Calculations on C5V3W2 in I-4m2, #119 with PET-MAD-S 1.6 (machine-learned potential) (remark: without LO-TO splitting) yield a highest zone-center phonon frequency of 639 cm⁻¹.